DFT results

orthorhombic CaYbBr4 (No. 65) by r²SCAN+rVV10 shifted to the HSE06 gap -> onset of direct absorption at 1 per μm 3.40 eV, theoretical onset above band gap 0.06 eV, onset of direct absorption at 10 per μm 3.94 eV, direct absorption at 589 nm 0.00 per μm, efficiency of an ideal solar cell 0.5 μm thick by direct absorption 1.6 %
rhombohedral Li2TaSbO6 (No. 146) by r²SCAN shifted to the HSE06 gap -> onset of direct absorption at 1 per μm 5.34 eV, theoretical onset above band gap 0.43 eV, onset of direct absorption at 10 per μm 5.62 eV, direct absorption at 589 nm 0.00 per μm, efficiency of an ideal solar cell 0.5 μm thick by direct absorption 0.0 %
triclinic C14H14N4O4 (No. 2) by r²SCAN+rVV10 shifted to the HSE06 gap -> onset of direct absorption at 1 per μm 3.21 eV, theoretical onset above band gap 0.07 eV, onset of direct absorption at 10 per μm 4.08 eV, direct absorption at 589 nm 0.00 per μm, efficiency of an ideal solar cell 0.5 μm thick by direct absorption 1.9 %
monoclinic C8H14O6 (No. 4) by r²SCAN+rVV10 shifted to the HSE06 gap -> onset of direct absorption at 1 per μm 7.58 eV, theoretical onset above band gap 0.12 eV, onset of direct absorption at 10 per μm 8.22 eV, direct absorption at 589 nm 0.00 per μm, efficiency of an ideal solar cell 0.5 μm thick by direct absorption 0.0 %
tetragonal CaLaAlO4 (No. 107) by r²SCAN shifted to the HSE06 gap -> onset of direct absorption at 1 per μm 5.41 eV, theoretical onset above band gap 0.93 eV, onset of direct absorption at 10 per μm 6.42 eV, direct absorption at 589 nm 0.00 per μm, efficiency of an ideal solar cell 0.5 μm thick by direct absorption 0.0 %
CsCaNdBr6 (P-31c) by r²SCAN+rVV10 shifted to the HSE06 gap (remark: 4f levels left out) -> onset of direct absorption at 1 per μm 5.70 eV, theoretical onset above band gap 0.01 eV, onset of direct absorption at 10 per μm 5.77 eV, direct absorption at 589 nm 0.00 per μm, efficiency of an ideal solar cell 0.5 μm thick by direct absorption 0.0 %
rhombohedral Li2TlLaBr6 (No. 146) by r²SCAN shifted to the HSE06 gap + SOC -> onset of direct absorption at 1 per μm 4.63 eV, theoretical onset above band gap 0.15 eV, onset of direct absorption at 10 per μm 5.25 eV, direct absorption at 589 nm 0.00 per μm, efficiency of an ideal solar cell 0.5 μm thick by direct absorption 0.0 %
LuOCl (R-3m) by r²SCAN+rVV10 shifted to the HSE06 gap -> onset of direct absorption at 1 per μm 6.47 eV, theoretical onset above band gap 0.41 eV, onset of direct absorption at 10 per μm 6.89 eV, direct absorption at 589 nm 0.00 per μm, efficiency of an ideal solar cell 0.5 μm thick by direct absorption 0.0 %